DFT results

Au₂Cu₂SnSb(100) slab (I4mm), 6.2 Å slab by HSE (remark: doubtful) → density of electronic states g(E) within roughly 0.2 eV on either side of the Fermi level 0.294 states/eV per atom
TiSbSe₄ (C2/m), freestanding sheet, 3 monolayers by r2SCAN+D3(BJ) → density of electronic states g(E) within roughly 0.2 eV on either side of the Fermi level 0.344 states/eV per atom
VTiSi4 (F222) by HSE → density of electronic states g(E) within roughly 0.2 eV on either side of the Fermi level 0.226 states/eV per atom
V₅MnRu₆(010) slab (Cmmm), 6.3 Å slab by GGA-PBEsol (remark: not the ground state) → density of electronic states g(E) within roughly 0.2 eV on either side of the Fermi level 1.099 states/eV per atom, spin polarisation in the vicinity of the Fermi level 9.11 %, maximum atom-resolved spin moment 2.861 μ_B
AgCu₃(110) slab (P4/mmm), 9.5 Å slab by optPBE-vdW → density of electronic states g(E) within roughly 0.2 eV on either side of the Fermi level 0.304 states/eV per atom
MgSc₆Cu₅(010) slab (Cmmm), 6.9 Å slab by GGA-PBEsol (remark: doubtful) → density of electronic states g(E) within roughly 0.2 eV on either side of the Fermi level 1.042 states/eV per atom
Ba₅Mg₄Ga, slab cut parallel to the (110) plane, ~9 Å slab cut parallel to {110} of the cubic parent structure, with Ge occupying the outermost Ga sites by r²SCAN → density of electronic states g(E) within roughly 0.2 eV on either side of the Fermi level 0.966 states/eV per atom
Zr₂PtGe₂ (P4/mbm) by r²SCAN → density of electronic states g(E) within roughly 0.2 eV on either side of the Fermi level 0.473 states/eV per atom
LaRuZn (P-62m), (10-10) surface, 6.0 Å film by r²SCAN → density of electronic states g(E) within roughly 0.2 eV on either side of the Fermi level 0.491 states/eV per atom
HfCuSi2 (P4/nmm), (100) surface, 5.5 Å film by HSE → density of electronic states g(E) within roughly 0.2 eV on either side of the Fermi level 0.381 states/eV per atom
Sc2Ru3Al (Cmmm), (010) surface, 6.6 Å film by r2SCAN+SOC (remark: doubtful) → density of electronic states g(E) within roughly 0.2 eV on either side of the Fermi level 1.037 states/eV per atom
TaRh₂(001) slab (Cmcm), 9.7 Å slab by r2SCAN+D3(BJ)-ATM+SOC → density of electronic states g(E) within roughly 0.2 eV on either side of the Fermi level 0.659 states/eV per atom